Simulation summary

With r2SCAN+rVV10, we obtain for an N atom (in C9H17HfN2; bonded to 2 C and Hf; accepting an H bond from N; one of 2 alike) of the adsorbed product of the step N-H* + HfCp(NMe2)3 → N-Hf(C5H5)(NMe2)2* + HNMe2 on (0001)-oriented β-Si₃N₄ with surface concentrations of 6.0 × 10¹⁴ NH₂/cm² and 6.0 × 10¹⁴ NH/cm² (θ = 0.67 nm⁻²) (remark: the product may have lower forms) a minimum N–C bond length of 1.45 Å, a largest bonded N–C distance of 1.46 Å, a N–Hf bond length of 2.07 Å, a r(H···A) as hydrogen-bond acceptor from N–H of 2.20 Å and a vertical position with respect to the top non-H surface atom prior to adsorption of 2.5 Å.

Calculations on N in place of one Ti atom 0.8 Å below the Si/Ti-terminated TiSi(210) surface (axes b < c < a, N relaxes off the site) with r2SCAN+rVV10 on rescaled rev-vdW-DF2 geometries (remark: the same calculation in rev-vdW-DF2 missed its lab check on pure metals) yield a substitutional incorporation energy (N source: gaseous NH₃ minus 3/2 H₂, Ti sink: crystalline Ti) of 3.51 eV and a segregation energy E_seg with respect to the same type of site at a depth of 5.1 Å (negative if this site is favoured) of -0.68 eV.

With ωB97M-V//r2SCAN+rVV10, we obtain for C₂H₂ on the 2×1 Si(100) surface, each dimer half OH- and half H-terminated, with the OH ends all on one side of the row (coverage 0.85 per nm², reacted: 2 of its C on 1 Si, inserted into a surface bond, and in the surface 1 Si-Si bond opened) (remark: not checked against measurements; other products may be lower) a reactive adsorption energy from the gas (negative if exothermic) of -2.14 eV.

Calculations on a free-standing (001) film of 6 cation layers cut from polar orthorhombic (Pca21) ZrO2 (polar axis c, 1×2 cell, with 2 × (OH⁻ added on the positive face and H⁺ added on the negative face), doped with 2 N for O and 1 O vacancy per 53 Å² cell, dopants in the outermost cation layer at the polarization's negative face) with r2SCAN on r2SCAN+rVV10 geometries (remark: not checked against measurements) yield a dissolution energy of N from NH₃ with formation of H₂O of 1.962 eV per N.

Calculations on the reaction O-H* + MoCl5 → O-MoCl4* + HCl at a full inhibitor layer of acetylacetone (enol) (bound by Hacac + OH* → C5H7O2* + H2O; 3.6 per nm²) on a-Al₂O₃ with an OH site density of 7.2 sites/nm² (in-plane cell area 1.11 nm²) with HSE06-D3(BJ)//r2SCAN+rVV10 (remark: not checked against measurements; a surface atom is drawn up, over an unknown barrier; an unconfirmed saddle; one patch of a glass that a learned potential made; the slab has a lower form) yield an energy of the transition state with respect to the separated reactants of 1.08 eV and a ΔE_TS, inhibited minus uninhibited surface, each at its best site of 2.52 eV.

With r2SCAN on HSE06 geometries, we obtain for a B atom occupying an Al lattice site in wurtzite aluminum nitride [P6₃mc, #186] (charge +1, spin 1/2, about Cs symmetry, nucleus: Al with 4 N at 1.88 to 1.90 Å, 4.62 Å from the atom with the most spin, mean of 2 alike) (remark: the isotropic part lacks core polarization) a ²⁷Al Fermi contact coupling A_iso of 4.33 MHz and an axial part b of the aluminum-27 hyperfine interaction (A∥ = A_iso + 2b) of 1.23 MHz.

With r2SCAN, we obtain for one added water molecule (whole or as two hydroxyls) in amorphous In-Ga oxide (In:Ga = 1:1) (charge 0, as two hydroxyls, with O bonded to Ga at 1.87 Å, In at 2.08 Å, and O bonded to Ga at 2.03 Å, In at 2.17 Å) (remark: a learned potential made the glass) a highest defect-mode frequency in the harmonic, fixed-host approximation of 3744 cm⁻¹ and a mean QTAIM charge of those O atoms of -1.29 e.

Calculations on the zinc–ruthenium neutral-atom pair in isolation (lowest-lying state found, classical elastic scattering, repulsive part of the interaction, vs. relative kinetic energy) with scalar-relativistic CCSD(T) (remark: not checked against measurements) yield a MTCS at 100 eV of 4.11 Å², a MTCS at 300 eV of 2.58 Å², a MTCS at 1000 eV of 1.42 Å² and a MTCS at 3000 eV of 0.779 Å².

Calculations on Ce-doped monoclinic ZrO₂ (space group P21/c), 6.25% of cation sites, with the dopants filling adjacent cation planes one after another normal to the b axis of the polar phase (fully relaxed Zr₃₀Ce₂O₆₄ supercell) with HSE06 on r2SCAN+rVV10 geometries (remark: not checked against measurements) yield an energy of the highest filled state with respect to the polar Pca2_1 phase's, with the anions as the alignment reference of -0.02 eV and a CBM relative to the polar Pca21 phase's CBM, anion-aligned of 0.06 eV.

With r2SCAN, we obtain for an In atom (bonded to 5 O; to 6 O without the defect; 3.89 Å from the defect) at an O vacancy (charge +2; the missing O was bonded to 2 In and 1 Zn; nearest metals In at 2.1 Å, Zn at 2.2 Å, In at 2.6 Å, In at 3.3 Å and In at 3.4 Å) in non-crystalline In–Ga–Zn oxide with [In]:[Ga]:[Zn] = 10:1:1 (remark: not checked against measurements; a learned potential made the glass; without the cell's charged background, about 0.2 eV higher per unit of positive charge; with the core hole its sign may differ) an In 1s binding energy shift in the initial-state approximation, relative to the In mean in the pristine film of 0.02 eV and a defect-induced initial-state shift in the In 1s binding energy of the same atom of 0.31 eV.

Calculations on freestanding monolayer h-BN with Ge substituted at the B site with HSE06 yield a charge state with the lowest formation energy at midgap E_F of 0.00 e, an upper end of the range of stable charges of 1 e and a smallest stable q (signed) of -1 e.

Calculations on an In-vacancy complex in C (carbon) [Fd-3m, #227] (in the energetically most favorable arrangement on its migration route) with DD-r2SCAN (remark: the same calculation in r2SCAN missed its lab check) yield a lowest principal value of the force dipole tensor at defect charge q = +1, Fermi level at the top of the valence band (positive when it dilates the crystal) of 2.4 eV, a P_2 (principal elastic dipole components ordered P_1 ≤ P_2 ≤ P_3, positive = expansive), q = +1, E_F = E_VBM of 38.7 eV and a largest elastic dipole eigenvalue at charge +1, Fermi energy at the valence-band maximum (positive if the lattice expands) of 38.7 eV.

Calculations on dissociation of adsorbed CHC into C2* and H* on Al-terminated Al₃Ta(110) with r2SCAN+rVV10//rev-vdW-DF2 (remark: not checked against measurements) yield a reaction energy with each species adsorbed separately of 0.90 eV.

With RPBE on rescaled r2SCAN geometries, we obtain for a free-standing 1.9 nm thick (110) film of RuAl [Pm-3m] (9 atomic layers, with 7.9 H atoms/nm² adsorbed in an ordered layer on the top face) (remark: not checked against measurements) an energy of adsorption per hydrogen atom from 1/2 H₂, negative when bound, neglecting zero-point vibrations of -0.58 eV.

With transition-state theory on ωB97M-V//r2SCAN+rVV10, we obtain for NH3 adsorbed on a full inhibitor layer of (dimethylamino)trimethylsilane (bound by SiMe3(NMe2) + H* → SiC3H9* + C2H7N; 0.7 per nm²) on SiOCH, modeled as methylated amorphous SiO₂ with 2.8 Si-CH₃ and 1.4 OH per nm² (1.45 nm² surface unit cell, gas-phase pressure of 10 Pa) (remark: r2SCAN+rVV10 missed its lab check on layers' densities and losses; one patch of a glass that a learned potential made; the slab may have a lower form) a base-10 logarithm of the equilibrium fractional coverage of the intact adsorbate at 250 °C, without reactions of -6.9.

Calculations on the reaction RhCp(CO)2* + O* → RhCp(CO)* + CO2* on Rh(111) precovered with 5.1 O per nm² (1.57 nm² cell) with r2SCAN+rVV10//rev-vdW-DF2 (remark: the same calculation in rev-vdW-DF2 missed its lab check on clean surfaces' barriers; the barrier may be too high, as the path starts above the reactants' lowest state; the slab's lower magnetic state isn't used) yield an activation barrier with respect to the separately adsorbed reactants of 1.46 eV.

Calculations on gaseous BCl2(NH2)⁺ (doublet, cation of: aminodichloroborane) with ωB97X-D3(BJ) yield a distance between the central B atom and a coordinating Cl atom of 1.699 Å, a B–N distance of 1.517 Å, a Cl-B-Cl bond angle of 130 deg and a Cl-B-N bond angle of 115 deg.

With r2SCAN, we obtain for H in an interstitial position neighboring a Si atom occupying a Hf lattice site in polar orthorhombic hafnium oxide [Pca2₁, #29] (charge +1, C1 symmetry, atom: the defect's H, with 1 O and 1 Hf as neighbours) a ∠O–H–Hf of 140 deg, a d(H···O) to the closest acceptor that O–H points towards of 1.81 Å, an oxygen–oxygen distance from the donor to the closest acceptor that its O–H bond points towards of 2.69 Å and an O–H···O bond angle for the closest acceptor that O–H points towards of 148 deg.

With optB88-vdW//rev-vdW-DF2, we obtain for the reaction WO₂Cl₂* + SiI₃* → WO₂Cl* + SiClI₃* on the Si-terminated tetragonal WSi₂(112) surface (remark: this method puts whole depositions too far uphill; an adsorbate has partly split) a reaction energy with each species adsorbed separately of 0.46 eV.

With transition-state theory on rev-vdW-DF2//r2SCAN+rVV10, we obtain for the reaction CoCp2 → Co(C5H5)* + C5H5* (CoCp2 = bis(cyclopentadienyl)cobalt) on bare Cu(111) (0.88 nm² cell, gas at 10 Pa) (remark: this method missed its lab check on sticking probabilities; a higher saddle may lie on the way; an unconfirmed saddle; crowded by its periodic images; the product can fall back, so it assumes a further step that takes 1 s; with estimated vibrations) a log10 of the net rate per site in s⁻¹ at 150 °C, ignoring competing reactions of -8.6, a log10 of the net rate per site in s⁻¹ at 250 °C, ignoring competing reactions of -7.0, a log10 of the net rate per site in s⁻¹ at 350 °C, ignoring competing reactions of -6.2 and a log10 of the net rate per site in s⁻¹ at 450 °C, ignoring competing reactions of -7.1.

Calculations on the aqueous conversion of [Zn(NO3)(H2O)5]⁺ (octahedral, singlet, ligand bound by 1 O) to [Zn(NO3)(H2O)4]⁺ (trigonal bipyramidal, singlet, ligand bound by 1 O) (balanced by liquid water; ligand, in any protonation state: nitrate) with ωB97M-V/SMD//B3LYP-D4 with no outer waters (remark: not checked against measurements) yield a standard Gibbs free energy change at 25 °C of 10.2 kJ/mol.

Calculations on SrHg₂Sn₂ [C2/m, #12] (r2SCAN-optimized geometry with lattice parameters b < c < a) with r2SCAN + Boltzmann transport with a constant mean free path (remark: not checked against measurements) yield an orbital MR (B ⊥ I, Bλ = 100 T nm, three-axis average) of 3.8 %, an orbital MR (B ⊥ I, Bλ = 1000 T nm, three-axis average) of 97 %, an orbital LMR at B × MFP = 100 T nm (mean of three axes) of 1.8 % and an orbital LMR at B × MFP = 1000 T nm (mean of three axes) of 30 %.

With r2SCAN, we obtain for an In atom (bonded to 5 O; to 6 O without the defect; 2.42 Å from the defect) at an O vacancy holding one H (charge +1; as H on metal; the missing O was bonded to 2 In and 1 Ga; nearest metals Ga at 1.8 Å, In at 2.0 Å, In at 2.4 Å, Zn at 3.2 Å and Zn at 3.3 Å) in a-InGaZnO₄ model prepared by cooling at 3 K/ps (remark: such values missed their lab check, which had only other elements; a learned potential made the glass) a C_Q (e²qQ/h) of ¹¹⁵In of 357 MHz and a quadrupolar asymmetry parameter η_Q of 0.27.

With r2SCAN+rVV10, we obtain for a surface S atom (bonded to 3 Zn; accepting an H bond from S; 1.9 Å below the surface's top heavy atom; one of 4 alike) of zinc-blende ZnS(110), with one H2S for each top Zn, a third of them split into SH and H (remark: the surface is metastable, as it has a lower form) a minimum S–Zn bond length of 2.26 Å, a largest bonded S–Zn distance of 2.30 Å and a r(H···A) as hydrogen-bond acceptor from S–H of 2.38 Å.

With ωB97M-V//ωB97X-D3(BJ), we obtain for the gas-phase dissociation FeCpEt(CO)⁺ → FeEt(CO) + Cp⁺ (remark: not checked against measurements) a ΔE of dissociation at 0 K of 4.78 eV.

Calculations on a Ge atom occupying an Y lattice site in bixbyite yttrium oxide (charge +1, on the Y site with 6 O at 2.25 to 2.33 Å, atom: O with 3 Y at 2.16 to 2.18 Å and 1 Ge at 2.79 Å, 2.8 Å from the defect) with r2SCAN yield an O Bader charge q (ground state) of -1.43 e and a Bader charge difference Δq of O (defective minus pristine crystal) of 0.04 e.

With r2SCAN, we obtain for Ti on Si's site next to a vacancy of C in 4H-SiC [P63mc] (on the hexagonal site of C and the quasi-cubic site of Si, net spin 0 μB at charge 0 and 1 μB at charge -1) (remark: the spin is unsure; a lower electronic state was found; such energies were too low in their lab check) a vertical emission energy for radiative electron capture at charge state 0 of 0.62 eV, a vertical optical ionization energy, electron to the conduction band, initial charge state -1 of 1.49 eV, a vertical luminescence energy for valence-band hole capture, initial defect charge -1 of 1.12 eV and a vertical hole photoionization energy of the defect in charge state 0 of 1.99 eV.

Calculations on the gas-phase reaction SnH3(NEt2) → SnH3(NHEt) + C2H4 with transition-state theory on r2SCAN-D4//PBE0-D3(BJ) (remark: not checked against measurements) yield a log10 of the first-order rate coefficient at the high-pressure limit, in s⁻¹, at 200 °C of -13.9, a log10 of the first-order rate coefficient at the high-pressure limit, in s⁻¹, at 300 °C of -9.1 and a log10 of the first-order rate coefficient at the high-pressure limit, in s⁻¹, at 400 °C of -5.8.

With RPBE//rev-vdW-DF2, we obtain for dissociation of adsorbed HCHO into HCO* and H* on Si-terminated NiSi₂(111) an activation energy from the adsorbed reactant of 1.44 eV and a transition-state energy referenced to the vapour-phase reactant of 0.54 eV.

Calculations on the gas-phase reaction [Sn(OMe)2]2 → 2 Sn(OMe)2 with a collision-limit estimate on CCSD(T)//PBE0-D3(BJ) (remark: not checked against measurements) yield an upper bound on log10(k∞/s⁻¹) at 200 °C of 0.6, an upper bound on log10(k∞/s⁻¹) at 300 °C of 3.9 and an upper bound on log10(k∞/s⁻¹) at 400 °C of 6.2.

With optB88-vdW//rev-vdW-DF2, we obtain for the reaction Ti(NH)Cl2* → Ti(HCl)NCl* on N/Ti-terminated TiN(100) (remark: this method puts whole depositions too far uphill) a reaction energy with each species adsorbed separately of 2.87 eV.

Calculations on an O atom (bonded to 4 In; 2.89 Å from the defect) at an O vacancy holding two H (charge 0; as two H on metals; the missing O was bonded to 4 In and 1 Zn; nearest metals Zn at 1.7 Å, In at 2.4 Å, In at 2.6 Å, In at 2.7 Å and In at 2.7 Å) in amorphous indium zinc oxide with an atomic In:Zn ratio of 5:1 with LAK on r2SCAN geometries (remark: such values missed their lab check; a learned potential made the glass) yield a C_Q(¹⁷O) of 1.52 MHz.